Formula, System, Functional, Remark, Computed Eg [eV]
a (100) superlattice of rutile TiO2 and SnO2, "3 and 3 cation planes in turn, stress-free, space group P2", HSE06 on r2SCAN+rVV10 geometries, not checked against measurements, 3.7